Simulation summary

CoNi₅Sn₂ (Amm2, no. 38) (at 5 GPa) was studied in DFT (PBE), where its density of electronic states g(E) within roughly 0.2 eV on either side of the Fermi level equals 0.818 states/eV per atom, its spin polarization around the Fermi energy equals -33.04 % and its highest spin moment of any atom equals 0.681 Bohr magnetons. Within DFT (PBEsol), AuNi₂Sn (Ama2, no. 40) (on the lattice of AuCu2Sn) is found to have a density of electronic states g(E) within roughly 0.2 eV on either side of the Fermi level of 0.755 states/eV per atom. HfTa2Si6 (C222) was studied in DFT (PBEsol), where its density of electronic states g(E) within roughly 0.2 eV on either side of the Fermi level equals 0.211 states/eV per atom. Within WC, InP₃Sb₂ (P-6m2, no. 187) is found to have a density of electronic states g(E) within roughly 0.2 eV on either side of the Fermi level of 0.341 states/eV per atom. BaBrNNa₂ (P4/mmm, no. 123) was studied in PW91+SOC, where its density of electronic states g(E) within roughly 0.2 eV on either side of the Fermi level equals 0.317 states/eV per atom. Within DFT (PBE), InGaNAs (P3m1) is found to have a density of electronic states g(E) within roughly 0.2 eV on either side of the Fermi level of 0.108 states/eV per atom. Zn2PbSn (Pm) (+2% biaxial strain in the (001) plane, other dimensions held) was studied in optB86b-vdW, where its density of electronic states g(E) within roughly 0.2 eV on either side of the Fermi level equals 0.412 states/eV per atom, its average Fermi velocity equals 10.80 10⁵ m/s, its E(ε) − E(0) equals 5.893 meV/atom and its direction-averaged in-plane stress σ_ip (positive for tension) equals 2.085 GPa. Co₂GeNi₂Si₃ (Pm, no. 6) (-1.5% biaxial strain in the (001) plane) was studied in DFT (PBE), where its density of electronic states g(E) within roughly 0.2 eV on either side of the Fermi level equals 0.373 states/eV per atom, its E(ε) − E(0) equals 5.496 meV/atom and its direction-averaged in-plane stress σ_ip (positive for tension) equals -4.660 GPa. Within DFT (PBEsol), Co₇Ir (P-6m2, no. 187) (+3% biaxial strain in the (0001) plane, other dimensions held) is found to have a density of electronic states g(E) within roughly 0.2 eV on either side of the Fermi level of 1.025 states/eV per atom, a spin polarization around the Fermi energy of -44.67 %, a highest spin moment of any atom of 1.808 Bohr magnetons, an E(ε) − E(0) of 33.70 meV/atom and a direction-averaged in-plane stress σ_ip (positive for tension) of 16.11 GPa. Within PBE+U, Bi2RuScO6 (P4/mmm) (at 8 GPa) is found to have a density of electronic states g(E) within roughly 0.2 eV on either side of the Fermi level of 0.375 states/eV per atom, a spin polarization around the Fermi energy of -30.77 % and a highest spin moment of any atom of 0.858 Bohr magnetons. Within DFT (PBEsol), MoNaOS (R3m, no. 160) (+2% biaxial strain in the (0001) plane) is found to have a density of electronic states g(E) within roughly 0.2 eV on either side of the Fermi level of 0.424 states/eV per atom, an average Fermi velocity of 4.436 10⁵ m/s, an E(ε) − E(0) of 7.082 meV/atom and a direction-averaged in-plane stress σ_ip (positive for tension) of 4.166 GPa. Co₅Cu₃ (Fmm2, no. 42) was studied in revPBE, where its density of electronic states g(E) within roughly 0.2 eV on either side of the Fermi level equals 0.912 states/eV per atom, its spin polarization around the Fermi energy equals -66.01 % and its highest spin moment of any atom equals 1.684 Bohr magnetons. Within AM05, AlBi₂FeO₆ (C2/m, no. 12) (at 2 GPa) is found to have a density of electronic states g(E) within roughly 0.2 eV on either side of the Fermi level of 0.303 states/eV per atom and a spin polarization around the Fermi energy of -59.01 %. Within MS2, Hf₂MoN₄W (C2/m, no. 12) (at 4.5 GPa) is found to have a density of electronic states g(E) within roughly 0.2 eV on either side of the Fermi level of 0.234 states/eV per atom. Within RPBE, Co₂Ni₃RuSi₃ (Amm2, no. 38) is found to have a density of electronic states g(E) within roughly 0.2 eV on either side of the Fermi level of 0.729 states/eV per atom. Within r2SCAN+rVV10, Al₄P₃ (R-3m, no. 166) (on the lattice of Sn4P3) (remark: doubtful) is found to have a density of electronic states g(E) within roughly 0.2 eV on either side of the Fermi level of 0.346 states/eV per atom.